Calculated properties

crystal & system & theory & remark & closest bonding distance of adsorbate O to surface Ti [Å] \\
\hline
atomic O adsorbed on bare TiN(111), ending in Ti & surface coverage 1.08 /nm² & r2SCAN+rVV10 & the slab's magnetism is unchecked; the slab's magnetism is probably much exaggerated & 1.96 \\